Calculated properties

According to hybrid DFT (HSE06), KCu₂(SO₄)₂(OH)·H₂O (Cm) has a calculated band-gap energy of 4.18 eV.
According to r2SCAN+U, KMn₆P₇O₂₄ (P2₁/m) has a calculated band-gap energy of 4.31 eV.